DFT results

compound	case	theory	remark	result
substitutional Ti at the Σ5(310)[001] symmetric tilt grain boundary in fcc Cu	GB doped with 1 Ti per 0.20 nm², tension along z (GB normal) at 0 K, εxx = εyy = 0, 40-site bicrystal, min. width 3.6 Å, inter-GB distance 12 Å, εzz referred to the undoped bicrystal length, σzz > 0 for tension	r2SCAN	-	tensile stress at 18% strain 20.1 GPa; tensile stress at 19.5% strain 20.3 GPa; tensile stress at 20.25% strain 20.3 GPa
Th substituting for Ir at the Σ9 (221)[1-10] symmetric tilt grain boundary in fcc Ir	one Th atom per 0.45 nm² of boundary, pulled along its normal at 0 K with the lateral lattice held, 76-site bicrystal 5.4 Å across at its narrowest with boundaries 13 Å apart, strain counted from the clean bicrystal's length, tension positive	PBEsol	not fully relaxed; a rearranged structure's, as it has already given way in part	tensile stress at 18% strain 15.8 GPa; tensile stress at 21% strain 15.3 GPa
Σ7 (321)[-111] symmetric tilt grain boundary in fcc Al	elongated normal to the grain boundary at 0 K with transverse dimensions constrained, 52-site bicrystal of least width 4.9 Å, boundaries separated by 14 Å, 450 eV plane-wave cutoff, strain based on the clean bicrystal's length, positive values tensile	RPBE	not fully relaxed	tensile stress at 27% strain 5.5 GPa
interstitial O at the Σ5 (310)[001] symmetric tilt grain boundary in bcc Mo	GB doped with 1 O per 0.31 nm², tension along z (GB normal) at 0 K, εxx = εyy = 0, 52-site bicrystal, min. width 5.2 Å, inter-GB distance 13 Å, εzz referred to the undoped bicrystal length, σzz > 0 for tension	RPBE	-	tensile stress at 14.25% strain 22.6 GPa